Computed values

Compound  Symmetry  Case  Method  Remark  Result
sphalerite-type AlN with Li and Si occupying 12.5% and 25% of the cation sublattice, respectively  -  zero pressure, one Al₃₀Si₁₂Li₆N₄₈ SQS  HSE06 on r2SCAN+rVV10 geometries  this method missed its lab check  calculated E_g (counting any defect levels) 2.21 eV
amorphous Si3N4 with 4.3 F and 4.3 NH per nm²  -  etch step (*N)2(*NH)SiF + HF(g) + H2O(g) → (*N)(*NH)SiF2 + *NH + H2O(g) (HF breaking the Si-N back bond (to *N), with H2O as the proton's relay), at the Si that starts bonded to F at 1.59, N at 1.69, N at 1.80 and N at 1.84 Å, whose 1.80 Å bond breaks, 1.16 nm² cell  transition-state theory on r2SCAN+rVV10  this method missed its lab check on barriers; a lower path may exist; its edge-sharing tetrahedra may be unusually reactive; one patch of a glass that a learned potential made; one site of one small amorphous model; the surface is metastable, as it has a lower form  log base 10 of the per-second reaction rate constant of the adsorbed species at 25 °C -7.0; log base 10 of the per-second reaction rate constant of the adsorbed species at 250 °C 0.9; log base 10 of the per-second reaction rate constant of the adsorbed species at 600 °C 5.0
wurtzite ZnS doped with 16.7% Mg on the cation sites  -  zero external stress, random alloy modelled by one Zn₄₀Mg₈S₄₈ SQS, no domain walls  DFT-LDA  not checked against measurements  piezoelectric coefficient d33 3.4 pm/V; piezoelectric coefficient d31 -1.9 pm/V; piezoelectric coefficient d15 -5.1 pm/V; effective thin-film piezoelectric constant d33,f, clamped in plane, along c 2.01 pm/V
NbB₂ (niobium diboride)  P6/mmm, no. 191  osmium diffusion by exchange with a vacancy, substituting for Nb, as a complex with a vacant Nb site  optB86b-vdW on r2SCAN geometries  the same calculation in r2SCAN missed its lab check  activation energy of diffusion at a fixed vacancy concentration 4.51 eV
amorphous InGaZnO_x (In/Ga/Zn molar ratio 3/2/1)  -  O atom (neighbours Ga at 1.88 Å (which has 4 O), Ga at 1.92 Å (4 O), In at 2.21 Å (5 O), In at 2.38 Å (5 O); 2.46 Å from the defect) at an O vacancy holding one H (charge +1; as H on metal; the missing O was bonded to 1 In, 2 Ga and 1 Zn; nearest metals Ga at 1.9 Å, In at 2.4 Å, Zn at 2.5 Å, Ga at 2.6 Å and Ga at 3.5 Å)  LAK on r2SCAN geometries  such values missed their lab check; a learned potential made the glass  ¹⁷O quadrupolar coupling constant C_Q -2.83 MHz; quadrupolar asymmetry parameter η_Q 0.41
theta-aluminum oxide  -  nearest-neighbor Hf_Al–Hᵢ pair, charge -1, spin 1/2, on the Al site with 6 O at a mean 1.93 Å, about Cs symmetry, nucleus: O with 3 Al at 1.79 Å, 3.27 Å from the atom with the most spin  PBEsol on HSE06 geometries  -  isotropic part of the ¹⁷O hyperfine tensor -6.52 MHz; electron–nuclear dipolar coupling constant T for ¹⁷O (A∥ = A_iso + 2T) -1.66 MHz; C_Q(¹⁷O) 2.73 MHz; spin density integrated over the atom's Voronoi cell 0.010 electrons
α-quartz SiO2  P3221  C on O's site next to P on Si's site, net spin 1 μB at charge 0 and 0 μB at charge -1  DD-r2SCAN  such values missed their lab check  classical (Franck-Condon) emission energy for radiative electron capture at charge 0 2.31 eV; vertical photoionization energy for electron emission from charge state -1 4.87 eV; vertical PL energy, valence band hole captured by the defect at q = -1 5.71 eV; E_abs for hole photoemission to the valence band from q = 0 (vertical) 8.27 eV
ZnInGaO₄ (indium gallium zinc oxide)  R3m, no. 160  Pb_In, ordered structure, charge state +1, phonon-carrier scattering neglected, defect concentration 1×10²⁰ cm⁻³, directionally averaged  PBEsol (partly with r2SCAN force constants) + T-matrix and Boltzmann transport  the same calculation in r2SCAN missed its lab check on dopants that give free carriers; the real, disordered material conducts heat much less well  lattice thermal conductivity at 300 K with defect scattering from the mass difference only 20.1 W m⁻¹ K⁻¹
perovskite-type SrZrO₃ with 1 Sr atom and 1 O atom removed from a cell of 8 formula units  -  lowest in energy of the configurations tested, no applied stress, space group Pm  HSE06 on r2SCAN+rVV10 geometries  not checked against measurements  calculated E_g 4.46 eV
a-La₂Si₂O₇  -  reaction Si-O + H2 → Si-H + H-O of one molecule with one Si-O bond, at one typical 1.61 Å bond of the attacked SiO4 unit, leaving O shared by 1 Si and 2 La, its other bonds at 100° and 143° to this one  PBE0-D3(BJ) on r2SCAN+rVV10 geometries  barely checked against measurements; a learned potential made the glass; probably about 0.2 eV too low, to judge by coupled cluster on molecules; the search is unsure in glasses with a metal; includes the molecule's move from another atom, where it may react more easily; the attacked bond doesn't fully break  activation barrier ΔE‡ referenced to the molecule's most stable precursor state at the bond 1.77 eV
Mg,Mo-codoped polar orthorhombic HfO₂ (Pca2₁) with 3.12% Mg and 3.12% Mo on the cation sites  -  no applied stress, one quasirandom Hf₃₀MgMoO₆₄ supercell, single-domain homogeneous reversal, Pbcm-mediated, O crossing from one side of the cation planes to the other  DFT (r2SCAN)  not checked against measurements  polarisation switching barrier 173.3 meV per formula unit; energy of the switched state referenced to the as-built state, dopants staying on the same sites -1.3 meV per formula unit; P_s along c (ΔP/2) 70.8 μC/cm2
hydroxylated hexagonal La₂O₃(0001) surface at a coverage of 10.0 OH nm⁻²  -  Si atom (in SiH3; bonded to 3 H, and to O of the surface) of the adsorbed product of the step O-H* + SiH3(NiPr2) → O-SiH3* + HNiPr2, θ = 0.83 nm⁻²  PBEsol ΔSCF on r2SCAN+rVV10 geometries  not checked against measurements; one of several forms of this termination; the surface is metastable, as it has a lower form; the product may have lower forms; a little less sure, as it converged slowly  ΔE_B(Si 2p3/2) relative to gaseous SiH₃(NiPr₂) (reference Si bound to 3 H and N) -1.36 eV
antimonselite (antimony triselenide)  -  Ag_Sb, 4c Wyckoff site, 6 Se neighbors, mean distance 2.95 Å  r2SCAN+rVV10 with HSE06 band edges  less sure for a partly filled d or f shell; a charge may not be stable  (+1/0) defect level above the top of the valence band 0.20 eV; (+1/0) defect level below the bottom of the conduction band 1.21 eV
gas-phase dissociative electron attachment e⁻ + Mn(iPr-amd)2 → Mn(iPr-amd)⁻ + iPr-amd  -  iPr-amd: N,N'-diisopropylacetamidinato  B2GP-PLYP-D3(BJ)//ωB97X-D3(BJ)  not checked against measurements  thermodynamic threshold energy at 0 K 3.98 eV
reaction Pt(CH3)3(Cp)* + H* → Pt(CH3)3* + CpH* on Si-terminated PtSi(011) (axes b < a < c) precovered with 2.5 H per nm²  -  slab area 1.58 × 10⁻¹⁴ cm² per cell  harmonic transition-state theory on RPBE//rev-vdW-DF2  the path may rise further; only an estimate, as no saddle converged; may be too fast, as any rise to the separated fragments isn't counted  log₁₀(k_1/s⁻¹), forward step, per site with θ = 1 for each adsorbed reactant, T = 200 °C -1.2; log₁₀(k_1/s⁻¹), forward step, per site with θ = 1 for each adsorbed reactant, T = 300 °C 1.2; log₁₀(k_1/s⁻¹), forward step, per site with θ = 1 for each adsorbed reactant, T = 400 °C 2.8
a-InZnO (In:Zn = 5:1)  -  O atom (bonded to 4 In at 2.12 to 2.39 Å), undefected host, quenched structure no. 6  LAK on r2SCAN geometries  such values missed their lab check; a learned potential made the glass  ¹⁷O quadrupolar coupling constant C_Q 1.91 MHz
rock-salt magnesium oxide  -  platinum diffusing interstitially, path: the lowest for long-range travel, charge +2  hybrid DFT (HSE06)  not checked against measurements  lowest principal value of the elastic dipole difference, saddle point minus orientation-averaged ground state (positive = expansive) -9.5 eV; intermediate principal value of the saddle-point elastic dipole tensor relative to the orientation-averaged ground state (positive = expansive) 2.2 eV; maximum eigenvalue of the elastic dipole difference P_saddle − ⟨P_gs⟩, with ⟨ ⟩ the average over orientations (positive = expansive) 4.4 eV
As dangling bond (backed by two Ga) with added NH2 near the interface of Al2O3 on As-terminated GaAs(001)  -  0.7 Å into the GaAs from its upper (001) interface with Al₂O₃, arsenic-terminated (interface 1)  DFT (r2SCAN)  one site in one model; the passivant also bonds to other atoms; this method missed its lab check  equilibrium N-H bond length, charge state 0 1.017 angstrom; harmonic N-H stretch frequency at charge 0 3461 cm^-1; fundamental N-H stretch frequency (anharmonic), charge state 0 3299 cm^-1; harmonic ν̃(N–D) for defect charge 0 2529 cm^-1; anharmonic N-D LVM wavenumber, q = 0 2442 cm^-1
zircon (ZrSiO₄)  -  nearest-neighbor La_Zr–P_Si pair, charge 0, atom: O with 1 P at 1.53 Å, 1 Zr at 2.26 Å and 1 La at 2.51 Å, 1.5 Å from the defect  r2SCAN ΔSCF  such values missed their lab check  ΔBE(O 1s) vs. defect-free bulk 0.87 eV; initial-state contribution to the O 1s core-level shift relative to the perfect crystal 0.60 eV; final-state contribution to the O 1s core-level shift relative to the perfect crystal 0.27 eV
CF₂O/Rh(100)  -  -  optB88-vdW//rev-vdW-DF2  the same calculation in rev-vdW-DF2 missed its lab check on binding energies; some starts fell apart, so it may be short-lived  ΔG_ads (harmonic approximation, 200 °C, 10 Pa) 0.47 eV; ΔG_ads (harmonic approximation, 300 °C, 10 Pa) 0.74 eV; ΔG_ads (harmonic approximation, 400 °C, 10 Pa) 1.00 eV
Ga vacancy near the Al₂SiO₅/GaN(0001) interface  -  6.1 Å into GaN from interface 1, Ga-polarity (0001) face of GaN touching Al₂SiO₅, 4 bonds to N  TASK  one site in one model; a metastable level in HSE06; the defect moves or rebonds away from this site; not converged with the cell's size; the same calculation in HSE06 missed its lab check  trap energy E_T − E_V for the +3/+2 transition, with respect to the GaN valence band 0.50 eV
lone hafnium adatom on suspended monolayer 1H-WSe₂ with one oxygen dopant replacing an Se atom of the upper face  -  TS for passing through the sheet  r2SCAN+rVV10  the spin state depends on the k-mesh; the top is a crossing of two electronic states; the highest hop lies on one face, not in the crossing  Hirshfeld spin moment of Hf 1.45 Bohr magnetons; total spin moment M_tot 2 Bohr magnetons
amorphous Ga-Zn oxide (Ga:Zn = 1:1)  -  Ga atom (neighbours O at 1.78, 1.82 and 1.85 Å; H at 1.66 Å; nearest metal Zn at 2.75 Å; 1.66 Å from the defect) at an O vacancy holding one H (charge +1; as H on metal; the missing O was bonded to 2 Ga and 1 Zn; nearest metals Ga at 1.8 Å, Ga at 1.9 Å, Zn at 2.6 Å, Zn at 2.9 Å and Ga at 3.3 Å)  HSE06 on r2SCAN geometries  such values missed their lab check; a learned potential made the glass; the sign means little, as η is near 1  quadrupole interaction constant C_Q of the ⁷¹Ga nucleus 16.6 MHz; quadrupolar asymmetry parameter η_Q 0.92
a-As₂Se₃  -  one CO2 molecule, most favorable site in one cell, center to nearest glass atom 3.07 Å before insertion, shortest contact after insertion 3.29 Å for O–Se  r2SCAN on r2SCAN+rVV10 geometries  not checked against measurements; a learned potential made the glass  insertion energy (from the gas phase, negative when bound) -0.10 eV